Calculated properties

Pt diffusion along the coincidence interface of Cu(111) with Si-terminated 3C-SiC(111), coincidence-site match of 13:9 surface cells, θ = 13.9°, SiC strain -1.4%, -1.4% by RPBE (remark: the same calculation in r2SCAN missed its lab check; an idealized interface) → Q along [1̄01] (formation + migration) 1.91 eV, Q along [12̄1] (formation + migration) 1.91 eV, activation energy in the easiest direction minus the bulk value -0.14 eV, effective boundary activation energy with segregation, Qgb + E_seg, minus the bulk activation energy (lowest-Q direction) -0.62 eV
nitrogen migration along a Σ5 [001](210) symmetric tilt grain boundary of bcc-Mo by GGA-PBEsol (remark: the same calculation in r2SCAN missed its lab check) → Q along [12̄0] (formation + migration) 1.71 eV
H diffusion along the coincidence interface of Ru(0001) with Ti(0001), near-coincidence match 16:13, rotated through 13.9°, Ti layer strained in plane by 2.2% and 2.2% by RPBE (remark: the same calculation in r2SCAN missed its lab check; an idealized interface; metastable, as the host can rebuild around the defect; the defect probably lies lower away from the interface) → Q along [21̄1̄0] (formation + migration) 0.43 eV, Q along [011̄0] (formation + migration) 0.43 eV, activation energy in the easiest direction minus the bulk value -0.06 eV, effective boundary activation energy with segregation, Qgb + E_seg, minus the bulk activation energy (lowest-Q direction) -0.56 eV
grain boundary diffusion of Mn along the Σ5 (310)[001] symmetric tilt grain boundary in fcc Cu by RPBE (remark: the same calculation in r2SCAN missed its lab check) → Q along [001] (formation + migration) 1.19 eV, Q along [13̄0] (formation + migration) 1.29 eV, activation energy in the easiest direction minus the bulk value -0.46 eV, effective boundary activation energy with segregation, Qgb + E_seg, minus the bulk activation energy (lowest-Q direction) -0.83 eV
intragranular diffusion of B in bulk Rh by rev-vdW-DF2 (remark: the same calculation in r2SCAN missed its lab check) → Q (formation + migration) 2.10 eV
nitrogen migration along a Σ5 [001](310) symmetric tilt grain boundary of bcc-W by RPBE (remark: the same calculation in r2SCAN missed its lab check) → Q along [001] (formation + migration) 1.10 eV, Q along [13̄0] (formation + migration) 1.38 eV, activation energy in the easiest direction minus the bulk value 0.42 eV, effective boundary activation energy with segregation, Qgb + E_seg, minus the bulk activation energy (lowest-Q direction) -1.85 eV
Pt diffusion along the coincidence interface of Cu(111) with Ta-terminated WC-type TaN(0001), matched at 4:3 surface cells, rotated by 30°, TaN strained by -0.6% and -0.6% by GGA-PBEsol (remark: the same calculation in r2SCAN missed its lab check; an idealized interface; may depend on the cell's width) → Q along [1̄01] (formation + migration) 1.52 eV, Q along [12̄1] (formation + migration) 1.52 eV, activation energy in the easiest direction minus the bulk value -0.91 eV, effective boundary activation energy with segregation, Qgb + E_seg, minus the bulk activation energy (lowest-Q direction) -1.34 eV
N diffusion along the coincidence interface of Ru(0001) with Si-terminated 3C-SiC(111), coincidence-site match of 4:3 surface cells, θ = 30°, SiC strain 1.4%, 1.4% by RPBE (remark: the same calculation in r2SCAN missed its lab check; an idealized interface) → Q along [21̄1̄0] (formation + migration) 1.69 eV, Q along [011̄0] (formation + migration) 1.69 eV, activation energy in the easiest direction minus the bulk value 0.81 eV, effective boundary activation energy with segregation, Qgb + E_seg, minus the bulk activation energy (lowest-Q direction) -0.97 eV